First-principles data

r²SCAN+rVV10 run on MoC(10-10) [P-6m2] on BiInO3(010) [Pna21] finished: d_min (film–substrate) = 1.34 Å, potential step due to the interface dipole = 0.92 eV
r²SCAN+rVV10 run on Ni2In3(10-10) [P-3m1] on CdCN2(01-12) [R-3m] (remark: this method failed a lab check: work of separation) finished: ideal work of separation = 1.01 J m-2
r2SCAN run on Se in place of Si at the interface of Al(001) on Si(001), 1.69×10¹⁴ per cm² (remark: the contact is strongly strained; an idealized interface; this method failed its lab check) finished: E(Si site, interior of Si) − E(main interface site) = 2.37 eV, E(Si site, 6th atomic layer of Si) − E(main interface site) = 2.18 eV, substitutional impurity energy in the third atomic plane of silicon, referenced to the principal interface site = 1.65 eV, energy on the substitutional site in the first atomic layer of Si relative to the main interface site = 0.00 eV, E(Al site, interior of Al) − E(main interface site) = 1.82 eV
r²SCAN+rVV10 with HSE06 band edges run on monolayer SnS on Ru(10-10) (remark: this method failed a lab check: a barrier's change between two contacts, against spectra) finished: n-type barrier height = 0.377 eV, p-type barrier height = 1.761 eV
r²SCAN+rVV10 run on V(110) on top of spinel-structured MgAl2O4(001) finished: interfacial separation = 1.88 Å
r²SCAN+rVV10 run on MoGe2(101) [Pnma] on Gd2Ti2O7(110) [Fd-3m] finished: d_min (film–substrate) = 2.00 Å, potential step due to the interface dipole = 1.10 eV
r²SCAN+rVV10 run on TiN(001) on top of Al2O3(100) (β-gallia type) (remark: this method failed a lab check: a work of adhesion's change between two substrates) finished: ideal work of separation = 0.50 J m-2, work of adhesion Wad (at most 2γ_metal) = 0.50 J m-2, Young contact angle θY = 136 deg
r²SCAN with HSE06 band edges run on SiGe(110) with a HfAl3 overlayer (remark: this method failed its lab check) finished: n-type barrier height = 0.58 eV, p-type barrier height = 0.46 eV
r²SCAN+rVV10 with HSE06 band edges run on TiO2(100) [P42/mnm] with an IrF3(11-20) [R-3c] overlayer finished: valence band offset of IrF3 with respect to TiO2 = 1.47 eV, conduction band offset of IrF3 with respect to TiO2 = 1.33 eV
r²SCAN+rVV10 run on P4/mmm TiAl(110) on R-3m KErS2(0001) (remark: this method failed a lab check: work of separation) finished: ideal work of separation = 0.25 J m-2
r²SCAN with hybrid band edges run on amorphous Nd0.5Zn0.5O0.91N0.23 on monolayer WSe2 (remark: a learned potential made the glass; this method failed its lab check; 4f levels left out) finished: electron tunneling barrier = 1.519 eV, hole tunneling barrier = -0.146 eV
r²SCAN+rVV10 with dielectric-dependent hybrid r²SCAN band edges run on P-4m2 AlInP2(100) [zincblende (110)] on P-4m2 AlGaAs2(112) [zincblende (110)], fit 4 (remark: not checked against measurements) finished: valence band offset of AlInP2 with respect to AlGaAs2 = -0.42 eV, conduction band offset of AlInP2 with respect to AlGaAs2 = 0.10 eV
r²SCAN+rVV10 with HSE06 band edges run on Pr2O2Se(0001) [P-3m1] with a BN(110) [F-43m] overlayer (remark: 4f levels left out) finished: valence band offset of BN with respect to Pr2O2Se = -0.98 eV, conduction band offset of BN with respect to Pr2O2Se = 1.81 eV
r²SCAN+rVV10 run on BN(110) [F-43m] on GeSb2Te4(0001) [R-3m] finished: ideal work of separation = 0.36 J m-2, d_min (film–substrate) = 3.24 Å, potential step due to the interface dipole = 0.28 eV
r²SCAN with HSE06 band edges run on AlP(001) with a W overlayer (remark: this method failed a lab check: a barrier's change between two contacts on one III–V crystal; this method failed a lab check: a barrier's change between two nitrides or other such compounds on Si or Ge) finished: n-type barrier height = 0.58 eV, p-type barrier height = 1.68 eV
r²SCAN+rVV10 with HSE06 band edges run on Ti2C(100) [Fd-3m]/GeTe(100) [Fm-3m] interface (remark: this method failed a lab check: a barrier's change between two metals on one substrate) finished: n-type barrier height = 0.28 eV, p-type barrier height = 0.00 eV